| Crystal | Symmetry | Case | Functional | Remark | E − E(P63/m) [meV/atom] |
|---|---|---|---|---|---|
| gamma-germanium nitride | - | - | PBEsol | doubtful: it includes the strain energy of another functional's geometry | 20.30 |
| β-Si3N4 | P63/m | started as P63 | AM05 | - | 0.00 |